HgSO4 (P-42c) by HSE06+D3 -> calculated least direct gap 3.93 eV, density 5.20 g/cm³, energy above competing phases 89 meV/atom [observed: HgSO4 (orthorhombic, Pmn21): density 6.47 g/cm³ (298 K)]
monoclinic Cl<sub>2</sub>NbS<sub>2</sub> (C2/m), temperature: 300, bands: hse06, carriers: electrons, doping: 19 by strained cells' levels (r²SCAN, without spin-orbit coupling) -> electrons' deformation potential 1.3 eV
hexagonal GeRuSc (P-62m) by r2SCAN meta-GGA -> formation energy -0.85 eV per atom
alpha-potassium ditelluride by r²SCAN+rVV10 -> lowest optical vibration at Γ 30 cm⁻¹, highest vibration at Γ, with the longitudinal shift 175 cm⁻¹